Calculated properties

trigonal CdSnSb2 (P3m1, #156) was studied in optB88-vdW (remark: without LO-TO splitting), where its highest-frequency Γ mode without LO–TO splitting equals 169 cm⁻¹.
Within DFT-PBE, Cs2HF (R-3m) (remark: without LO-TO splitting) is found to have a highest-frequency Γ mode without LO–TO splitting of 592 cm⁻¹.
AuInTe2 (P3m1) was studied in DFT-PBE (remark: without LO-TO splitting), where its highest-frequency Γ mode without LO–TO splitting equals 161 cm⁻¹.
Within SevenNet-0 (machine-learned potential), TaW2Mo2 (I4/mmm) (remark: without LO-TO splitting) is found to have a highest-frequency Γ mode without LO–TO splitting of 185 cm⁻¹.
Within PET-OMat-S (machine-learned potential), rhombohedral InGaAsBi (R3m, #160) (remark: without LO-TO splitting) is found to have a highest-frequency Γ mode without LO–TO splitting of 222 cm⁻¹.
Within SevenNet-0+D3(BJ) (machine-learned potential), rhombohedral ordered In0.8Ga0.2P (R3m, #160) (remark: without LO-TO splitting) is found to have a highest-frequency Γ mode without LO–TO splitting of 352 cm⁻¹.
Within MACE-MPA-0+D3(BJ) (machine-learned potential), In4Se3S (Cm) (remark: without LO-TO splitting) is found to have a highest-frequency Γ mode without LO–TO splitting of 269 cm⁻¹.
Within DFT-PBEsol, monoclinic Ga2AlP2As (Cm, #8) (remark: without LO-TO splitting) is found to have a highest-frequency Γ mode without LO–TO splitting of 430 cm⁻¹.
Within MACE-MPA-0 (machine-learned potential), Al2PAs (R3m) (remark: without LO-TO splitting) is found to have a highest-frequency Γ mode without LO–TO splitting of 396 cm⁻¹.
Within SevenNet-0 (machine-learned potential), β-Sn3N4 (remark: without LO-TO splitting) is found to have a highest-frequency Γ mode without LO–TO splitting of 704 cm⁻¹.
monoclinic Ni3Zn2Sn2 (C2/m, #12) was studied in DFT-PBEsol (remark: without LO-TO splitting), where its highest-frequency Γ mode without LO–TO splitting equals 255 cm⁻¹.
Within PET-OMAD-S (machine-learned potential), monoclinic TiTaGe2Si2 (C2, #5) (remark: without LO-TO splitting) is found to have a highest-frequency Γ mode without LO–TO splitting of 376 cm⁻¹.
Within DFT-PBE, trigonal ordered AlAs0.5Sb0.5 (P3m1, #156) (remark: without LO-TO splitting) is found to have a highest-frequency Γ mode without LO–TO splitting of 344 cm⁻¹.
monoclinic CoCu (C2/m, #12) was studied in PET-OMat-S (machine-learned potential) (remark: without LO-TO splitting), where its highest-frequency Γ mode without LO–TO splitting equals 279 cm⁻¹.
Within DFT-PBEsol, orthorhombic ZrWSi (Ima2, #46) (remark: without LO-TO splitting) is found to have a highest-frequency Γ mode without LO–TO splitting of 426 cm⁻¹.
monoclinic CoCu3 (C2/c, #15) was studied in MACE-MPA-0 (machine-learned potential) (remark: without LO-TO splitting), where its highest-frequency Γ mode without LO–TO splitting equals 237 cm⁻¹.